Calculations on a (101)-oriented surface of chalcocyanite (copper sulfate) with r2SCAN yield a surface energy of 0.6 J/m2. Calculations on the Ti3P-type Ta$_3$Si (100) surface with r2SCAN yield a surface energy of 2.9 J/m2. Calculations on the (011) surface of MoPt (space group Pmma) with r2SCAN yield a surface energy of 2.6 J/m2. With r2SCAN, we obtain for the ZrAu$_2$Cd (211) surface (space group Fm$\bar{3}$m, cubic) a surface energy of 1.4 J/m2. With r2SCAN, we obtain for the (001) surface of BaRh5P2 (space group Immm) a surface energy of 1.4 J/m2. With r2SCAN, we obtain for the Zr$_3$Zn$_3$N (110) surface (space group Fd$\bar{3}$m, cubic) a surface energy of 1.9 J/m2. With r2SCAN, we obtain for the orthorhombic magnesium silicon nitride (110) surface (remark: may be polar) a surface energy of 2.4 J/m2. Calculations on the (10-10) surface of CoCuSb2 (space group P-3m1) with r2SCAN yield a surface energy of 0.8 J/m2. With r2SCAN, we obtain for the Er$_3$InS$_6$ (021) surface (space group Cmc2$_1$, orthorhombic) a surface energy of 0.7 J/m2. Calculations on the orthorhombic copper zinc germanium sulfide (120) surface with r2SCAN yield a surface energy of 0.3 J/m2. Calculations on the BaCrN$_2$ (010) surface (space group Cmce, orthorhombic) with r2SCAN yield a surface energy of 0.5 J/m2. With r2SCAN, we obtain for the Eu$_2$VO$_4$ (114) surface (space group I4/mmm, tetragonal) a surface energy of 1.3 J/m2. With r2SCAN, we obtain for the Sc$_3$MoO$_6$ (21$\bar{3}$1) surface (space group R$\bar{3}$, rhombohedral) a surface energy of 1.4 J/m2. Calculations on the Zn$_8$Ge$_4$Si$_4$P$_{15}$N (2$\bar{1}$0) surface (space group P1, triclinic) with r2SCAN yield a surface energy of 0.9 J/m2. Calculations on the (001) surface of Ca2CdP2 (space group Cmc21) with r2SCAN+rVV10 (remark: may be polar) yield a surface energy of 1.0 J/m2. With r2SCAN, we obtain for the LiMgPt$_2$Al$_2$ (11$\bar{2}$0) surface (space group P$\bar{3}$m1, trigonal) a surface energy of 1.4 J/m2. With r2SCAN, we obtain for the Gd$_3$Zn$_{11}$ (031) surface (space group Immm, orthorhombic) a surface energy of 1.3 J/m2. With r2SCAN+rVV10, we obtain for the (110) surface of Sc5Te2 (space group Cmcm) a surface energy of 1.1 J/m2. Calculations on the (10-10) surface of Ta8Rh (space group R-3) with r2SCAN yield a surface energy of 2.6 J/m2. With r2SCAN, we obtain for the Fe$_5$GaAl$_4$ (110) surface (space group P4/mmm, tetragonal) a surface energy of 1.8 J/m2. Calculations on the Zr$_3$InS (001) surface (space group Cmcm, orthorhombic) with r2SCAN+rVV10 yield a surface energy of 1.7 J/m2. With r2SCAN, we obtain for the Cu$_2$HgGeTe$_3$S (20$\bar{1}$) surface (space group Cm, monoclinic) a surface energy of 0.3 J/m2. Calculations on the NdZrSb (001) surface (space group I4/mmm, tetragonal) with r2SCAN yield a surface energy of 0.8 J/m2. Calculations on the (110) surface of LiCu15Zn8Ge8S32 (space group P-4) with r2SCAN (remark: may be polar) yield a surface energy of 0.6 J/m2. With r2SCAN, we obtain for the (114) surface of Y2Ge5 (space group Pmmn) a surface energy of 0.9 J/m2. With r2SCAN, we obtain for the (311) surface of YAg2In (space group Fm-3m) a surface energy of 1.2 J/m2. Calculations on the LaIrO$_4$ (10$\bar{2}$) surface (space group P2$_1$/c, monoclinic) with r2SCAN yield a surface energy of 1.0 J/m2. With r2SCAN, we obtain for the (101) surface of Sc2V3O8 (space group C2/m) a surface energy of 1.3 J/m2. Calculations on the Ba$_2$GaN (001) surface (space group Cmcm, orthorhombic) with r2SCAN (remark: perhaps lowered by a distortion) yield a surface energy of 0.2 J/m2. Calculations on the Ge$_3$SbTe$_6$ (20$\bar{1}$) surface (space group P2$_1$/m, monoclinic) with r2SCAN+rVV10 yield a surface energy of 0.2 J/m2. With r2SCAN, we obtain for the (10-17) surface of Hf2ZrFe9 (space group R-3m) a surface energy of 2.5 J/m2. With r2SCAN, we obtain for the Cu$_8$InSn$_3$S$_{12}$ (111) surface (space group P1, triclinic) a surface energy of 0.4 J/m2.